Formula; Symmetry; Case; Functional; Computed band gap [eV]
C3H6N2S; P21/c; external pressure of 0.5 GPa; PBEsol+D3(BJ); 3.43
CaZrN2; R-3m; ordering with P2/m symmetry, 50% of pairs unlike; HSE; 1.40
CSe2; Pbcn; -; rev-vdW-DF2; 1.84
Sc3Cu2Hg; P4/mmm; -; WC; 0.00
BaLuCuS2Se; Cmcm; lattice parameters set to BaLaCuS2Se values; HSE; 2.16
GeSi7C2; Cm; lattice parameters set to SnSi7C2 values; HSE; 0.55
Cd2Zn2SeTe3; Pmm2; -; evGW0@r2SCAN; 1.45
SrInAlS4; P4/nbm; -; evGW@r2SCAN; 4.27